formula, space group, system, expt., theory, remark, result
B6HfV2, R-3m, -, -, TPSS, -, electronic DOS in a window of about ±0.4 eV centered on the Fermi energy 0.399 states/eV per atom
anti-CdI2-type CTa2, -, -, -, PBEsol, -, electronic DOS in a window of about ±0.4 eV centered on the Fermi energy 0.290 states/eV per atom; ħω_p (directional average) 3.588 eV; Drude ħω_p (ab-plane component) 3.457 eV; unscreened plasma frequency along c 3.838 eV; ρ_0λ averaged over transport directions 22.69 10⁻¹⁶ Ω m²; resistivity–mean free path product in the basal plane 24.40 10⁻¹⁶ Ω m²
As2Pd2Sr, Fmmm, -, -, PBEsol, -, electronic DOS in a window of about ±0.4 eV centered on the Fermi energy 0.418 states/eV per atom; Voigt–Reuss–Hill shear modulus 37.64 GPa; E_Hill 99.47 GPa; Voigt-Reuss-Hill Poisson ratio ν_VRH 0.322; polycrystalline P-wave velocity 4.311 km/s; transverse wave speed c_T in a polycrystalline solid 2.211 km/s
fcc Ca, -, -, "shear modulus = 7.35 GPa, Young's modulus = 20 GPa (fcc), C11 = 28 GPa, C12 = 16 GPa (single crystal), C44 = 14 GPa (single crystal)", PBE, -, electronic DOS in a window of about ±0.4 eV centered on the Fermi energy 1.180 states/eV per atom; Voigt–Reuss–Hill shear modulus 8.26 GPa; E_Hill 21.39 GPa; C11 22.02 GPa; C12 15.06 GPa; C44 14.53 GPa
PdRh3, Pm-3m, -, -, PBE, -, electronic DOS in a window of about ±0.4 eV centered on the Fermi energy 1.763 states/eV per atom; alloy formation energy referenced to the Fm-3m phases of palladium and rhodium 95.05 meV per atom
bcc V, -, -, -, PW91, -, electronic DOS in a window of about ±0.4 eV centered on the Fermi energy 1.635 states/eV per atom
AlRu4Si3, Im-3m, -, -, PBEsol, -, electronic DOS in a window of about ±0.4 eV centered on the Fermi energy 0.248 states/eV per atom; Voigt–Reuss–Hill shear modulus 123.5 GPa; E_Hill 321.0 GPa; highest Γ-point phonon frequency of the simulation cell 375.4 cm-1; Voigt-Reuss-Hill Poisson ratio ν_VRH 0.299; polycrystalline P-wave velocity 7.070 km/s
Mg6CdIn, P-6m2, -, -, r2SCAN, -, electronic DOS in a window of about ±0.4 eV centered on the Fermi energy 0.356 states/eV per atom; mixing energy relative to Mg3Cd and Mg3In in the P63/mmc structure 4.638 meV per atom
B1 HfN, -, -, -, WC, -, electronic DOS in a window of about ±0.4 eV centered on the Fermi energy 0.304 states/eV per atom
B8Hf3Ti, P6/mmm, -, -, PBEsol, -, electronic DOS in a window of about ±0.4 eV centered on the Fermi energy 0.110 states/eV per atom; Voigt–Reuss–Hill shear modulus 257.0 GPa; E_Hill 582.2 GPa; C11 634.7 GPa; C12 65.17 GPa; C13 128.6 GPa
hexagonal close-packed Mg, -, -, -, PBE, -, electronic DOS in a window of about ±0.4 eV centered on the Fermi energy 0.393 states/eV per atom
Ag, Fm-3m, -, -, PW91, -, electronic DOS in a window of about ±0.4 eV centered on the Fermi energy 0.276 states/eV per atom
C4TaZr3, Pm-3m, -, -, r2SCAN, -, electronic DOS in a window of about ±0.4 eV centered on the Fermi energy 0.191 states/eV per atom
Sr3LaBi2, Immm, -, -, r2SCAN, -, electronic DOS in a window of about ±0.4 eV centered on the Fermi energy 0.746 states/eV per atom; mixing energy relative to Sr2Bi and La2Bi in the I4/mmm structure 52.58 meV per atom
antiperovskite CSc3Sn, -, -, -, LDA, -, electronic DOS in a window of about ±0.4 eV centered on the Fermi energy 0.447 states/eV per atom
HfTa3B8, P6/mmm, -, -, PBEsol, -, electronic DOS in a window of about ±0.4 eV centered on the Fermi energy 0.275 states/eV per atom; Voigt–Reuss–Hill shear modulus 220.8 GPa; E_Hill 534.0 GPa; C11 621.2 GPa; C12 127.9 GPa; C13 200.7 GPa
H4LuTi, P4/mmm, -, -, r2SCAN, -, electronic DOS in a window of about ±0.4 eV centered on the Fermi energy 0.256 states/eV per atom
FeHfSi, Pnma, at the lattice parameters of HfPdSi, -, PBEsol, -, electronic DOS in a window of about ±0.4 eV centered on the Fermi energy 0.906 states/eV per atom
CGe3Si4, P-43m, -, -, LDA, -, electronic DOS in a window of about ±0.4 eV centered on the Fermi energy 0.079 states/eV per atom
Fe, Fm-3m, -, -, rSCAN, doubtful, electronic DOS in a window of about ±0.4 eV centered on the Fermi energy 1.569 states/eV per atom
theta-NTa, -, -, -, r2SCAN, -, electronic DOS in a window of about ±0.4 eV centered on the Fermi energy 0.040 states/eV per atom
B6Hf2Mg, R-3m, -, -, PBE, -, electronic DOS in a window of about ±0.4 eV centered on the Fermi energy 0.228 states/eV per atom; mixing energy relative to MgB2 and HfB2 in the P6/mmm structure 56.58 meV per atom
AgPt, P4/mmm, -, -, revTPSS, doubtful, electronic DOS in a window of about ±0.4 eV centered on the Fermi energy 0.630 states/eV per atom
CaPb3, Pm-3m, -, -, r2SCAN, doubtful, electronic DOS in a window of about ±0.4 eV centered on the Fermi energy 0.461 states/eV per atom